Compound	System	Theory	Remark	Result
dissociation of adsorbed HCOOH into COOH* and H* on Ru(10-15) bearing 1.2 2,3-dimethyl-1,3-butadiene per nm²	1.69 nm² cell, dmbd: 2,3-dimethylbutadiene	harmonic transition-state theory on r2SCAN+rVV10//rev-vdW-DF2	the same calculation in rev-vdW-DF2 missed its lab check on clean surfaces' barriers	log10 of the reverse reaction rate per site in s⁻¹ at unit coverages and 300 °C 1.3
the reaction Al(CH3CH(CH2)CH3)2(Cp)* → Al(CH3CH(CH2)CH3)(Cp)* + CH3CH(CH2)CH3* on Al-terminated NiAl(100)	-	harmonic transition-state theory on r2SCAN+rVV10//rev-vdW-DF2	the same calculation in rev-vdW-DF2 missed its lab check on barriers; an adsorbate's ring lies on the surface, and has nearly left its metal	log10 of the reverse reaction rate per site in s⁻¹ at unit coverages and 300 °C 2.8
dissociation of adsorbed Si3H8 into adsorbed SiH3SiH2SiH2 and adsorbed H on Si-terminated MnP-type RhSi(011) (axes b < a < c) precovered with 12.6 Si atoms/nm²	1.58 nm² cell	harmonic transition-state theory on RPBE//rev-vdW-DF2	the search may have missed a lower arrangement of the layer	log10 of the reverse reaction rate per site in s⁻¹ at unit coverages and 300 °C 2.6; log₁₀ of the surface reaction probability per collision from the gas phase at 300 °C -10.9
the reaction Ta((CH3)3CN)(N(CH3)2)3(NH2)* → Ta((CH3)3CN)(N(CH3)2)2(NH2)* + N(CH3)2* on N-terminated ε-TaN(10-11)	-	harmonic transition-state theory on optB88-vdW//rev-vdW-DF2	the same calculation in rev-vdW-DF2 missed its lab check on barriers	log10 of the reverse reaction rate per site in s⁻¹ at unit coverages and 300 °C -10.7
reaction of adsorbed Si3H8 with adsorbed chlorine to form adsorbed SiH3SiH2SiH2 and adsorbed HCl on Ni/Si-terminated NiSi(111) carrying 6.9 preadsorbed Cl atoms per nm²	1.16 nm² cell	harmonic transition-state theory on r2SCAN+rVV10//rev-vdW-DF2	the same calculation in rev-vdW-DF2 missed its lab check on clean surfaces' barriers; the surface itself rearranges	log10 of the reverse reaction rate per site in s⁻¹ at unit coverages and 300 °C 5.2
the reaction HCl* → Cl* + H* on Al/Rh-terminated RhAl(110) precovered with 8.9 O per nm²	1.01 nm² cell	harmonic transition-state theory on r2SCAN+rVV10//rev-vdW-DF2	the same calculation in rev-vdW-DF2 missed its lab check on clean surfaces' barriers; the surface itself rearranges; the saddle has no imaginary mode on a rigid slab; may include a further rebuilding of the surface	log10 of the reverse reaction rate per site in s⁻¹ at unit coverages and 300 °C -0.1
elementary step *Zn(C2H5)2 + *WCl5 → *Zn(C2H5)2Cl + *WCl4 on the W(110) surface	-	harmonic transition-state theory on rev-vdW-DF2	this method missed its lab check on barriers; a bond is so stretched that an adsorbate may be little more than its pieces; only an estimate, as no saddle converged	log10 of the reverse reaction rate per site in s⁻¹ at unit coverages and 300 °C 13.1
reaction HI* → H* + I* on Rh(111) precovered with 1.9 (MeCp) per nm²	1.57 nm² cell	harmonic transition-state theory on rev-vdW-DF2	this method missed its lab check on clean surfaces' barriers; the saddle is mainly another motion than the bond's breaking	log10 of the reverse reaction rate per site in s⁻¹ at unit coverages and 300 °C -4.5